Calculated properties

| crystal | space group | system | theory | near-Fermi-level density of states (DOS, window half-width ≈ 0.4 eV) [states/eV per atom] |
|---|---|---|---|---|
| Pt8Ge3Si5 | Pm | neutral Ge-on-Si antisite (site 2 of 4), 32-atom cell | r2SCAN meta-GGA | 0.252 |